Calculated properties

compound	system	method	remark	result
tetragonal STO	niobium dopant on a titanium site (Nb_Ti), charge +1, atom: O with 1 Nb at 1.96 Å, 1 Ti at 2.01 Å and 4 Sr at 2.67 to 2.94 Å, 2.0 Å from the defect	PBEsol ΔSCF on r2SCAN geometries	such values missed their lab check	oxygen 1s core-electron binding energy minus its value at the same site in the defect-free lattice 0.29 eV; O 1s XPS chemical shift vs. the mean of all oxygen sites in the defect-free crystal 0.29 eV
non-crystalline In-Ga oxide of metal composition In:Ga = 2:1	Ga atom (neighbours O at 1.94, 1.95, 1.98, 1.98 and 1.99 Å; H at 1.83 Å; nearest metal In at 2.86 Å; 1.83 Å from the defect) at an O vacancy holding one H (charge +1; as H on metal; the missing O was bonded to 2 In and 1 Ga; nearest metals In at 1.9 Å, Ga at 2.0 Å, In at 2.5 Å, In at 3.4 Å and In at 3.4 Å)	DFT (r2SCAN)	such values missed their lab check; a learned potential made the glass	⁷¹Ga C_Q -7.0 MHz; quadrupolar asymmetry 0.62